Calculated properties

EAM (force field) predicts that ZrCuAl (space group #74) has a mean atomic volume of 16.4 Å^3/atom.